Calculated properties

Task: estimate the PBEsol+D3 result for Li2Mg2SbAs (space group P4mm, tetragonal).
Answer: frequency of the lowest Γ-point optical mode (negative values denote imaginary frequencies) 34.30 1/cm

Task: estimate the LAK result for TiSi2Se6 (space group P-31m, trigonal).
Answer: formation energy from the elements -0.33 eV/atom